{"formula": "orthorhombic SrAuO2", "sg": "Pmma", "xc": "r²SCAN", "EFG tensor eigenvalue V_zz for Au [×10²¹ V/m²]": 30.3, "EFG asymmetry (Au)": 0.76}
{"formula": "tetragonal LaIr4In6", "sg": "I-42m", "case": "193Ir Mössbauer parameters", "xc": "r²SCAN", "Ir Mössbauer ΔE_Q [mm/s]": 3.12, "EFG tensor eigenvalue V_zz for Ir [×10²¹ V/m²]": 20.1, "EFG asymmetry (Ir)": 0.18}
{"formula": "brannerite-type ZnV2O6", "case": "Si atom occupying a vanadium lattice site, under the most favorable growth conditions for the defect", "xc": "r2SCAN with HSE06 band edges", "formation energy at the VBM for charge state +2 [eV]": 0.36, "formation energy at the VBM for charge state 0 [eV]": 2.63, "formation energy at the VBM for charge state -1 [eV]": 3.92}
{"formula": "orthorhombic MgHf5Co6", "sg": "Immm", "xc": "r2SCAN + SOC", "MCA constant [MJ/m³]": 0.12, "magnetocrystalline energy [meV per magnetic atom]": 0.022}
{"formula": "MgGeAs2(110) (I-42d) deposited on La2Si2O7(001) (P2_1/c)", "xc": "r2SCAN+rVV10", "interface dipole (ID) [eV]": 0.65}
{"formula": "tetragonal Hg2SeS", "sg": "P-4m2", "xc": "r2SCAN+rVV10", "EFG tensor eigenvalue V_zz for Hg [×10²¹ V/m²]": -2.19, "EFG asymmetry (Hg)": 0.98, "Hg quadrupolar coupling magnitude [MHz]": 20.5, "maximum mercury nuclear quadrupole resonance (NQR) frequency [MHz]": 11.8}
{"formula": "Mg12IrIn6", "sg": "R-3", "xc": "r²SCAN", "EFG tensor eigenvalue V_zz for Ir [×10²¹ V/m²]": -6.80, "EFG asymmetry (Ir)": 0.00, "Ir quadrupolar coupling magnitude [MHz]": 134, "maximum iridium nuclear quadrupole resonance (NQR) frequency [MHz]": 67.0}
{"formula": "BaTiO3(100) (P4mm) deposited on HfO2(001) (P4_2/nmc)", "xc": "r2SCAN+rVV10", "interface dipole (ID) [eV]": -0.62}
{"formula": "NbNiIrAl", "sg": "I-4m2", "xc": "r²SCAN", "EFG tensor eigenvalue V_zz for Ir [×10²¹ V/m²]": -7.15, "EFG asymmetry (Ir)": 0.00, "Ir quadrupolar coupling magnitude [MHz]": 141, "maximum iridium nuclear quadrupole resonance (NQR) frequency [MHz]": 70.6}
{"formula": "hexagonal Ta2RhAl3", "sg": "P6_3/mmc", "xc": "r²SCAN", "ħω of the lowest plasmon [eV]": 19.26, "spectral width of the hyperbolic regime [eV]": 0.00}
{"formula": "tetragonal Ca2NiCoN2", "sg": "P4_2/mnm", "xc": "r2SCAN + SOC", "MCA constant [MJ/m³]": 0.13, "magnetocrystalline energy [meV per magnetic atom]": 0.073}
{"formula": "rhombohedral Cu2MgSn3S8", "sg": "R-3m", "xc": "HSE06 + SOC", "Seebeck coefficient at zero doping and T = 900 K [uV/K]": -390}
{"formula": "tetragonal HfSiO4", "sg": "I4_1/amd", "case": "Al atom occupying a Hf lattice site, under the most favorable growth conditions for the defect", "xc": "r2SCAN with HSE06 band edges", "defect formation energy E^f for a mid-gap Fermi level [eV]": 1.28}
{"formula": "La6Pt2AuN", "sg": "P21/c", "xc": "r²SCAN", "EFG tensor eigenvalue V_zz for Au [×10²¹ V/m²]": -14.0, "EFG asymmetry (Au)": 0.65, "Au quadrupolar coupling magnitude [MHz]": 186, "maximum gold nuclear quadrupole resonance (NQR) frequency [MHz]": 99.2}
{"formula": "Pm-3m BaSnO3(110) on I-42d SiO2(100)", "xc": "r2SCAN+rVV10", "work of separation per unit area [J/m2]": 2.27, "interface dipole (ID) [eV]": -0.53}
{"formula": "Fr2CuBrCl6", "sg": "I4/mmm", "xc": "r2SCAN+rVV10 shifted to the HSE06 gap", "absorption coefficient at 589 nm from direct transitions [per μm]": 34}
{"formula": "tetragonal CaO2", "sg": "I4/mmm", "case": "conduction-band electrons", "xc": "HSE06 + SOC", "Seebeck coefficient (1e+18 cm⁻³ doping, 900 K) [uV/K]": -738, "Seebeck coefficient (1e+19 cm⁻³ doping, 900 K) [uV/K]": -541, "Seebeck coefficient (1e+20 cm⁻³ doping, 900 K) [uV/K]": -352, "Seebeck coefficient (1e+21 cm⁻³ doping, 900 K) [uV/K]": -204}
{"formula": "hexagonal Hf6FeSn2", "sg": "P-62m", "xc": "r2SCAN + SOC", "MCA constant [MJ/m³]": 0.59, "magnetocrystalline energy [meV per magnetic atom]": 0.69}
{"formula": "monoclinic Cs3Hg2PaSe6", "sg": "C2/m", "xc": "r2SCAN+rVV10", "EFG tensor eigenvalue V_zz for Hg [×10²¹ V/m²]": -54.0, "EFG asymmetry (Hg)": 0.00, "Hg quadrupolar coupling magnitude [MHz]": 505, "maximum mercury nuclear quadrupole resonance (NQR) frequency [MHz]": 253, "EFG tensor eigenvalue V_zz for Pa [×10²¹ V/m²]": -27.1, "EFG asymmetry (Pa)": 0.38}
{"formula": "Ag2MnTeO6", "sg": "R3", "case": "at 600 K", "xc": "r2SCAN+U", "median phonon group velocity (heat-carrying modes, κ_max direction) [km/s]": 1.8}
{"formula": "4H-SiC covered by Al0.8Ga0.2O1.5", "xc": "r2SCAN with hybrid band edges", "remark": "a learned potential made the glass; this method failed a lab check: barrier for electrons", "conduction band offset (insulator relative to the semiconductor) [eV]": 0.392}
{"formula": "rhombohedral LaAlO3", "case": "complex of a N atom occupying an O lattice site and a F atom occupying an O lattice site", "xc": "PBE0", "remark": "the host may rearrange around F_O–N_O(+2)", "ε(+/2+) − E_v [eV]": 1.58}
{"formula": "trigonal ZnS", "sg": "P3m1", "case": "conduction-band electrons", "xc": "r2SCAN + SOC", "Seebeck coefficient (1e+18 cm⁻³ doping, 900 K) [uV/K]": -431, "Seebeck coefficient (1e+20 cm⁻³ doping, 900 K) [uV/K]": -86}
{"formula": "trigonal Ba3Te2S", "sg": "P-3m1", "xc": "HSE06 + SOC", "intrinsic thermopower at 900 K with a scattering rate proportional to the density of states [uV/K]": -354}